Computed values

Task: estimate the r2SCAN+rVV10 result for CuZn7 (P-6m2).
Answer: density 8.10 g cm⁻³, formation energy with respect to competing phases 1 meV atom⁻¹, E_coh 2.04 eV atom⁻¹ and density of states at the Fermi level 0.16 per eV per atom

Task: estimate the DFT (r2SCAN) result for PbTi2O6 (C2/m).
Answer: density 6.10 g cm⁻³, formation energy with respect to competing phases 17 meV atom⁻¹ and E_coh 5.77 eV atom⁻¹

Task: estimate the DFT (r2SCAN) result for Ag2MgGeTe4 (I-4).
Answer: density 5.35 g cm⁻³, formation energy with respect to competing phases 4 meV atom⁻¹ and E_coh 2.88 eV atom⁻¹

Task: estimate the r2SCAN+rVV10 result for ZrP2O7 (Pnnm).
Answer: density 2.82 g cm⁻³, formation energy with respect to competing phases 26 meV atom⁻¹ and E_coh 6.14 eV atom⁻¹
In experiments on ZrP2O7 (cubic, Pa-3), the density is 3.135 g/cm³.

Q: What does DFT (r2SCAN) give for YSc7Hf16N16 (Fmmm) (spin-restricted)?
A: The density is 10.17 g cm⁻³, the E_coh is 6.85 eV atom⁻¹ and the density of states at the Fermi level is 0.438 per eV per atom.

Task: estimate the DFT (r2SCAN) result for Mg2TaIr3 (Cmmm).
Answer: density 14.65 g cm⁻³, formation energy with respect to competing phases -12 meV atom⁻¹, E_coh 6.11 eV atom⁻¹ and density of states at the Fermi level 0.17 per eV per atom

Task: estimate the DFT (r2SCAN) result for Na2AgIn2 (R-3m).
Answer: density 5.60 g cm⁻³, formation energy with respect to competing phases 74 meV atom⁻¹, E_coh 2.10 eV atom⁻¹ and density of states at the Fermi level 0.24 per eV per atom

Task: estimate the r2SCAN+U result for TiTaSbO6 (Cc).
Answer: density 6.68 g cm⁻³ and formation energy with respect to competing phases 9 meV atom⁻¹